Calculated properties

Task: estimate the r²SCAN result for Al6 Nb1 Zr1 [Cmmm].
Answer: phonon-limited resistivity at 300 K 15.8 μΩ cm